Formula	Symmetry	Theory	Enthalpy of formation [eV/atom]
MnTa2O6	P42/mnm	PBE0	-2.79
PdPtAl<sub>2</sub>	P4/mmm	r2SCAN+rVV10	-0.94